Simulation summary

PBEsol on HSE06 geometries run on a-HfO2 on a-Al2O3, interstitial H (charge +1; 1.9 Å into the amorphous Al2O3 from the interface; nearest its centre are H at 0.0 Å, O at 1.0 Å and O at 2.3 Å) in a stack (remark: atoms' shifts narrowly missed their lab check; one small model of the interface) finished: initial-state O 1s BE with the defect minus that without it, for one atom 2.6 Å from the defect center = 0.32 eV, initial-state O 1s BE with the defect minus that without it, for one atom 2.9 Å from the defect center = 0.33 eV, initial-state Al 2p BE with the defect minus that without it, for one atom 3.0 Å from the defect center = 0.12 eV, initial-state O 1s BE shift due to the defect for the atom with the lower of 2 distinct values 3.1 Å from its center = 0.44 eV, defect-induced chemical shift of the oxygen 1s binding energy (initial state, one atom, higher-valued of 2 environments at 3.1 Å from the defect centre) = 0.51 eV, initial-state O 1s BE shift due to the defect for the atom with the lower of 2 distinct values 3.3 Å from its center = 0.21 eV
PBEsol on HSE06 geometries run on (001)Si/SiO2 structure (model no. 2), Si dangling bond (backed by three Si, a centre of the Pb family) (charge -1; 1.2 Å into the Si from the interface; nearest its centre are Si at 0.0 Å, Si at 2.3 Å and Si at 2.3 Å) in a stack (remark: atoms' shifts narrowly missed their lab check; one small model of the interface) finished: mean initial-state O 1s core-level shift (CLS) in binding energy due to the defect for 2 atoms at 3.3 Å from its centre = -0.55 eV, initial-state O 1s BE with the defect minus that without it, for one atom 3.5 Å from the defect center = -0.35 eV, initial-state Si 2p BE with the defect minus that without it, for one atom 3.6 Å from the defect center = -0.28 eV, initial-state Si 2p BE with the defect minus that without it, for one atom 3.7 Å from the defect center = -0.40 eV, initial-state Si 2p BE with the defect minus that without it, for one atom 3.8 Å from the defect center = -0.31 eV, initial-state Si 2p BE with the defect minus that without it, for one atom 3.9 Å from the defect center = -0.32 eV
PBEsol on HSE06 geometries run on amorphous SiO2 on amorphous InGaZnO4 (model 2), interstitial H (charge +1; 5.0 Å into the amorphous InGaZnO4 from the interface; nearest its centre are H at 0.0 Å, O at 1.0 Å and O at 2.0 Å) in a stack (remark: atoms' shifts narrowly missed their lab check; one small model of the interface; includes a wider rearrangement of the stack) finished: initial-state O 1s BE with the defect minus that without it, for one atom 1.0 Å from the defect center = 1.02 eV, initial-state O 1s BE with the defect minus that without it, for one atom 2.0 Å from the defect center = 0.35 eV, initial-state Ga 2p BE with the defect minus that without it, for one atom 2.3 Å from the defect center = 0.40 eV, initial-state O 1s BE with the defect minus that without it, for one atom 2.5 Å from the defect center = 0.05 eV, initial-state Ga 2p BE with the defect minus that without it, for one atom 2.6 Å from the defect center = 0.31 eV, initial-state O 1s BE with the defect minus that without it, for one atom 2.7 Å from the defect center = 0.12 eV
PBEsol on HSE06 geometries run on 4H-SiC(11-20) with an overlayer of SiO2, interstitial C (charge -1; spin moment 1 μB; 4.5 Å into the amorphous SiO2 from the interface; nearest its centre are C at 0.0 Å, O at 1.4 Å and Si at 1.8 Å) in a stack (remark: atoms' shifts narrowly missed their lab check; one small model of the interface) finished: initial-state O 1s BE with the defect minus that without it, for one atom 3.9 Å from the defect center = -0.17 eV, initial-state O 1s BE with the defect minus that without it, for one atom 4.0 Å from the defect center = -0.26 eV, initial-state Si 2p BE with the defect minus that without it, for one atom 4.1 Å from the defect center = -0.71 eV
PBEsol on HSE06 geometries run on monoclinic HfO2(001) on amorphous SiO2, O vacancy with added 2 H (charge +2; 0.1 Å into the monoclinic HfO2 from the interface; nearest its centre are O at 1.6 Å, H at 1.6 Å and Hf at 1.8 Å) in a stack (remark: atoms' shifts narrowly missed their lab check; one small model of the interface) finished: initial-state O 1s BE with the defect minus that without it, for one atom 1.6 Å from the defect center = 0.96 eV, initial-state Hf 4f BE with the defect minus that without it, for one atom 1.8 Å from the defect center = 0.85 eV, initial-state O 1s BE with the defect minus that without it, for one atom 1.9 Å from the defect center = 0.82 eV, initial-state Si 2p BE with the defect minus that without it, for one atom 2.0 Å from the defect center = 0.75 eV, initial-state O 1s BE with the defect minus that without it, for one atom 2.4 Å from the defect center = 0.68 eV, initial-state Si 2p BE with the defect minus that without it, for one atom 2.6 Å from the defect center = 0.83 eV